First-principles data

hexagonal NbSi$_2$ [P6$_2$22], Mo impurity, rich limits set by the pure elements or spontaneous vacancies, ignoring other compounds by r2SCAN meta-GGA (remark: this method missed its lab check; this route is in doubt) → equilibrium activation energy Q for diffusion via Nb vacancies in the Nb-rich limit, measured from its lowest-energy site 8.95 eV, equilibrium activation energy Q for diffusion via Nb vacancies in the Si-rich limit, measured from its lowest-energy site 7.35 eV
hexagonal NNb [P$\bar{6}$m2], Ag impurity, rich limits set by the pure elements or spontaneous vacancies, ignoring other compounds by PBEsol on r²SCAN geometries (remark: the same calculation in r2SCAN missed its lab check) → equilibrium activation energy Q for diffusion via Nb vacancies in the Nb-rich limit, measured from its lowest-energy site 5.83 eV, equilibrium activation energy Q for diffusion via Nb vacancies in the N-rich limit, measured from its lowest-energy site 3.17 eV